{"formula": "Na2ScBiSe2S2", "sg": "P2/m", "case": "ε_biax = +1.5% in the (001) plane", "xc": "GGA-PBEsol", "theoretical direct band gap [eV]": 1.840}
{"formula": "Zn4SSeTe2", "sg": "I-42m", "xc": "PBE0", "theoretical direct band gap [eV]": 2.624, "median energy of optical excitations [eV]": 6.598}
{"formula": "Fe3Co2Pt6Ni", "sg": "Amm2", "case": "P = 3 GPa", "xc": "EAM (force field)", "atomic volume [A^3/atom]": 12.6}
{"formula": "Li2HgSiSe4", "sg": "I-42m", "xc": "vdW-DF2", "remark": "without LO-TO splitting", "highest optical phonon frequency at Γ [cm⁻¹]": 381}